crystal & functional & relative energy (starting structure = 0) [eV] \\
\hline
Si: the Si(001) surface with 1 C and 2 H added, and 2 Si removed, structure 1a4b98 & r2SCAN & -1.98 \\